Simulation summary

formula  space group  theory  result
ScY3Sr3Te8  R-3m  r2SCAN+rVV10  bare intraband plasma frequency ħω_p 2.76 eV; lowest unscreened intraband plasma energy over electric-field directions 2.46 eV; energy of the lowest-lying plasmon 1.15 eV; photon-energy span of the clear window above the plasmon 1.19 eV; total solar absorptance of an opaque surface 73 %; VLT (10 nm film) 78 %
In2Pd2Ti  Pmmn  r2SCAN  bare intraband plasma frequency ħω_p 3.59 eV; lowest unscreened intraband plasma energy over electric-field directions 1.74 eV; energy of the lowest-lying plasmon 11.94 eV; plasmonic quality factor −ε1/ε2 at 633 nm 0.03; total solar absorptance of an opaque surface 42 %; VLT (10 nm film) 22 %
Au2Ag6Pd  C2/m  r2SCAN  bare intraband plasma frequency ħω_p 7.63 eV; lowest unscreened intraband plasma energy over electric-field directions 7.39 eV; plasmonic quality factor −ε1/ε2 at 633 nm 1.7; total solar absorptance of an opaque surface 20 %; VLT (10 nm film) 44 %; hyperbolic window width 0.00 eV
Li2PdAl  F-43m  r2SCAN  bare intraband plasma frequency ħω_p 7.63 eV; energy of the lowest-lying plasmon 7.42 eV; plasmonic quality factor −ε1/ε2 at 633 nm 3.4; total solar absorptance of an opaque surface 16 %; VLT (10 nm film) 52 %; ⟨ε2^inter⟩ (800–2500 nm) 22
IrRuSi2  Cm  r2SCAN  bare intraband plasma frequency ħω_p 4.01 eV; lowest unscreened intraband plasma energy over electric-field directions 2.82 eV; energy of the lowest-lying plasmon 23.85 eV; total solar absorptance of an opaque surface 53 %; VLT (10 nm film) 29 %; hyperbolic window width 0.00 eV
Al3La3Ge2  Cmcm  r2SCAN  bare intraband plasma frequency ħω_p 2.54 eV; lowest unscreened intraband plasma energy over electric-field directions 2.40 eV; energy of the lowest-lying plasmon 13.25 eV; total solar absorptance of an opaque surface 49 %; VLT (10 nm film) 28 %; hyperbolic window width 0.00 eV
In3AuPd4Ba2  P-4m2  r2SCAN  bare intraband plasma frequency ħω_p 4.22 eV; lowest unscreened intraband plasma energy over electric-field directions 3.00 eV; energy of the lowest-lying plasmon 9.35 eV; plasmonic quality factor −ε1/ε2 at 633 nm 0.73; total solar absorptance of an opaque surface 37 %; VLT (10 nm film) 42 %
Au2Ho7Te2  C2/m  r2SCAN  bare intraband plasma frequency ħω_p 2.19 eV; lowest unscreened intraband plasma energy over electric-field directions 0.83 eV; energy of the lowest-lying plasmon 14.11 eV; plasmonic quality factor −ε1/ε2 at 633 nm 0.10; total solar absorptance of an opaque surface 51 %; VLT (10 nm film) 39 %
SrIrIn4  Cmcm  r2SCAN  bare intraband plasma frequency ħω_p 4.33 eV; lowest unscreened intraband plasma energy over electric-field directions 3.67 eV; energy of the lowest-lying plasmon 11.81 eV; plasmonic quality factor −ε1/ε2 at 633 nm 0.41; total solar absorptance of an opaque surface 34 %; VLT (10 nm film) 25 %
PtRu2Ta3  Cmmm  r2SCAN  bare intraband plasma frequency ħω_p 4.81 eV; lowest unscreened intraband plasma energy over electric-field directions 3.65 eV; energy of the lowest-lying plasmon 14.35 eV; total solar absorptance of an opaque surface 38 %; VLT (10 nm film) 16 %; hyperbolic window width 0.00 eV
PdSbSe4  C2/m  r2SCAN+rVV10  bare intraband plasma frequency ħω_p 2.61 eV; lowest unscreened intraband plasma energy over electric-field directions 2.29 eV; energy of the lowest-lying plasmon 19.06 eV; total solar absorptance of an opaque surface 55 %; VLT (10 nm film) 24 %; hyperbolic window width 0.00 eV
La2SnSb  Cmcm  r2SCAN+rVV10  bare intraband plasma frequency ħω_p 2.06 eV; lowest unscreened intraband plasma energy over electric-field directions 1.68 eV; energy of the lowest-lying plasmon 13.17 eV; total solar absorptance of an opaque surface 58 %; VLT (10 nm film) 34 %; hyperbolic window width 0.00 eV
AlZnCoHf  F-43m  r2SCAN  bare intraband plasma frequency ħω_p 1.69 eV; energy of the lowest-lying plasmon 17.10 eV; total solar absorptance of an opaque surface 46 %; VLT (10 nm film) 22 %; ⟨ε2^inter⟩ (800–2500 nm) 31
SnCu5Pt6  Immm  r2SCAN  bare intraband plasma frequency ħω_p 5.92 eV; lowest unscreened intraband plasma energy over electric-field directions 5.40 eV; plasmonic quality factor −ε1/ε2 at 633 nm 0.17; total solar absorptance of an opaque surface 35 %; VLT (10 nm film) 24 %; hyperbolic window width 0.00 eV
AgPd3Ti2  P4/mmm  r2SCAN  bare intraband plasma frequency ħω_p 4.02 eV; lowest unscreened intraband plasma energy over electric-field directions 3.60 eV; energy of the lowest-lying plasmon 9.83 eV; plasmonic quality factor −ε1/ε2 at 633 nm 0.01; total solar absorptance of an opaque surface 43 %; VLT (10 nm film) 33 %
Zn6RhMgSr2  R-3m  r2SCAN  bare intraband plasma frequency ħω_p 2.72 eV; lowest unscreened intraband plasma energy over electric-field directions 2.15 eV; energy of the lowest-lying plasmon 11.23 eV; plasmonic quality factor −ε1/ε2 at 633 nm 1.2; total solar absorptance of an opaque surface 31 %; VLT (10 nm film) 43 %